HSE06-D3(BJ)//r2SCAN+rVV10 predicts that the reaction O-H* + SiMe3(NHSiMe3) → O-SiMe3* + SiMe3(NH2) (first ligand exchange) on amorphous SiO₂ with 4.1 OH groups per square nanometer (slab model with a 1.45 nm² lateral cell) (remark: r2SCAN+rVV10 missed its lab check on barriers; one patch of a glass that a learned potential made) has an activation energy from an intermediate of 0.65 eV, a transition-state energy relative to the separated reactants of -0.68 eV, an energy barrier of the reverse surface reaction, from adsorbed products of 0.87 eV and an overall kinetic barrier for reaction and desorption (largest cumulative climb between any state and a later one) of 0.74 eV. rev-vdW-DF2//r2SCAN+rVV10 gives the reaction Si-H* + BuSH → Si-SBu* + H2 (BuSH = butanethiol) on Si(100)-(2×1):H with one H per dimer atom (1.18 nm² of surface per supercell) (remark: r2SCAN+rVV10 missed its lab check on barriers) a surface reaction barrier starting from the adsorbed state of 1.57 eV and a transition-state energy relative to the separated reactants of 1.19 eV.